First-principles data

We ran DFT-LDA on a 5-layer stack of WS2 in AbA CaC BcB CbC BcB stacking (sites lettered from the bottom, anions in capitals) (remark: not checked against measurements) and found that its calculated E_gap is 0.91 eV.
We ran DFT-LDA on tetragonal (P42/nmc) ZrO2 with Sr on 3.12% of the cation sites and compensating vacancies on 1.56% of the O sites (clamped to the polar phase's (001) plane at -1% biaxial strain, in its own lowest orientation, one quasi-random Zr31SrO63 cell) (remark: not checked against measurements) and found that its calculated E_gap (counting any defect levels) is 3.88 eV.
We ran HSE06 on r2SCAN+rVV10 geometries on wurtzite Al0.67Sc0.33N containing 25 at.% gallium relative to total cations (zero stress, single Al20Sc16Ga12N48 SQS, lowest-energy unconstrained switching path found, 48 f.u. reversed) and found that its calculated E_gap (at the transition state) is 3.95 eV.
We ran r2SCAN meta-GGA on Gd:ZrO2 in the antipolar Pbca phase, 6.25 cation% Gd, with compensating V_O on 1.56% of O sites (in-plane lattice fixed to the polar phase's (111) plane at -3% biaxial strain, most stable orientation of this phase, one Zr30Gd2O63 special quasirandom structure) (remark: not checked against measurements; 4f levels left out) and found that its calculated E_gap (counting any defect levels) is 4.10 eV.
We ran HSE06 on r2SCAN+rVV10 geometries on wurtzite AlN with B on 16.7% of the cation sites ((0001) film at +1% biaxial strain, one quasi-random Al40B8N48 cell, uniform polarization reversal through the layered hexagonal structure) and found that its calculated E_gap (at the transition state) is 4.37 eV.
We ran r2SCAN+rVV10 on ML MoS2 atop polar ML CuBiP2S6 (2×2/1×1 stacking, polar layer strained to match, polarization pointing toward MoS2 on its Cu side) (remark: not checked against measurements) and found that its calculated E_gap is 1.65 eV.
We ran HSE06 on r2SCAN+rVV10 geometries on vacancy-compensated Sm-doped Pca2₁ HfO2, Sm on 18.8% of cation sites and vacancies on 4.69% of O sites (zero external stress, random alloy modelled by one Hf26Sm6O61 SQS) (remark: not checked against measurements; the polar phase is strongly distorted; 4f levels left out) and found that its calculated E_gap (counting any defect levels) is 5.40 eV.
We ran HSE06 on r2SCAN+rVV10 geometries on Gd:Hf0.5Zr0.5O2 in the antipolar Pbca phase, 6.25 cation% Gd, with compensating V_O on 1.56% of O sites (in-plane lattice fixed to the polar phase's (001) plane at -1% biaxial strain, most stable orientation of this phase, one Hf15Zr15Gd2O63 special quasirandom structure) (remark: not checked against measurements; 4f levels left out) and found that its calculated E_gap (counting any defect levels) is 5.02 eV.
We ran HSE06 on r2SCAN+rVV10 geometries on layered hexagonal (held flat) GaN with Sc on 41.7% of the cation sites, with the dopants filling whole columns along c (stress-free, Ga28Sc20N48 cell) (remark: this method missed its lab check) and found that its calculated E_gap (counting any defect levels) is 2.76 eV.
We ran HSE06 on r2SCAN+rVV10 geometries on polar orthorhombic (Pca21) HfO2 with Te on 6.25% of the cation sites (unstressed, one Hf30Te2O64 SQS, uniform polarization inversion, SA-type oxygen displacement across the cation planes, Pbcm structure on the path) and found that its calculated E_gap (at the transition state) is 4.72 eV.
When a 5-layer stack of MoS2 in AbA CaC AbA BaB AcA stacking (sites lettered from the bottom, anions in capitals) is calculated with HSE06 on r2SCAN+rVV10 geometries (remark: not checked against measurements), the calculated E_gap is 1.50 eV.
We ran DFT (PBEsol) on polar orthorhombic (Pca21) ZrO2 with Al on 6.25% of the cation sites and compensating vacancies on 1.56% of the O sites, with the dopants filling adjacent cation planes in turn, normal to the polar phase's b axis (stress-free, Zr30Al2O63 cell) (remark: not checked against measurements) and found that its calculated E_gap (counting any defect levels) is 3.68 eV.
When an anatase TiO2 supercell of 16 formula units with 1 La substituting for Ti and 1 F for O (lowest-energy configuration found, zero stress, space group Pm) is calculated with HSE06 on r2SCAN+rVV10 geometries (remark: not checked against measurements), the calculated E_gap is 3.52 eV.
When HfO2 in the tetragonal P42/nmc structure with Al replacing 12.5% of the cations, charge-balanced by vacancies on 3.12% of the O sites (zero external stress, random alloy modelled by one Hf28Al4O62 SQS) is calculated with HSE06 hybrid DFT (remark: not checked against measurements; the tetragonal cell is distorted, and is tetragonal only on average), the calculated E_gap (counting any defect levels) is 5.93 eV.
When wurtzite ZnO with Mg on 33.3% of the cation sites (stress-free, one quasi-random Zn32Mg16O48 cell, lowest unconstrained path found for polarization reversal in 48 formula units) is calculated with HSE06 on r2SCAN+rVV10 geometries, the calculated E_gap (at the transition state) is 3.37 eV.
We ran HSE06 on r2SCAN+rVV10 geometries on a superlattice of alternating (001) layers of rock-salt MgO and BeO (5 + 1 cation layers per period, relaxed at zero stress, P21) (remark: not checked against measurements; functionals give different space groups) and found that its calculated E_gap is 6.41 eV.
We ran HSE06 on r2SCAN+rVV10 geometries on an SnS-type monolayer of GeSe (at -2% strain along the zigzag axis with the other axis held, relaxed from a polar start) (remark: not checked against measurements) and found that its calculated E_gap is 1.69 eV.
We ran r2SCAN+rVV10 on In-Nb co-doped m-ZrO2 (P21/c), 6.25 cat% In and 6.25 cat% Nb (zero external stress, random alloy modelled by one Zr28In2Nb2O64 SQS) (remark: not checked against measurements) and found that its calculated E_gap (counting any defect levels) is 3.55 eV.
When rutile TiO2 with 1 La for Ti and 1 Ta for Ti in 8 formula units (lowest arrangement found, stress-free, space group P1) is calculated with DD-PBE0 on r2SCAN+rVV10 geometries (remark: not checked against measurements; the rutile cell is partly reconstructed), the calculated E_gap is 4.15 eV.
When antipolar o-Hf0.25Zr0.75O2 (Pbca) with uncompensated V_O on 4.69% of O sites (zero external stress, random alloy modelled by one Zr24Hf8O61 SQS) is calculated with DFT-LDA (remark: not checked against measurements), the calculated E_gap (counting any defect levels) is 1.19 eV.
We ran HSE06 on r2SCAN+rVV10 geometries on rutile TiO2 with 1 Si for Ti in 8 formula units (stress-free, space group C2/m) (remark: not checked against measurements) and found that its calculated E_gap is 3.43 eV.
When Hf-doped anatase TiO2 (1 Hf replacing Ti per 8 f.u.) ((001) epilayer with -2% biaxial strain, sp. gr. P-42m) is calculated with DFT (PBEsol) (remark: not checked against measurements; its symmetry isn't settled), the calculated E_gap is 2.37 eV.
When vacancy-compensated In-doped Pca2₁ HfO2, In on 6.25% of cation sites and vacancies on 1.56% of O sites (zero external stress, random alloy modelled by one Hf30In2O63 SQS) is calculated with HSE06 hybrid DFT (remark: not checked against measurements), the calculated E_gap (counting any defect levels) is 5.13 eV.
We ran DD-PBE0 on r2SCAN+rVV10 geometries on rutile TiO2 with 2 Er for Ti and 1 O vacancy in 16 formula units (lowest arrangement found, stress-free, space group P1) (remark: not checked against measurements; the rutile cell can't hold a distortion that may lower it; 4f levels left out) and found that its calculated E_gap is 3.54 eV.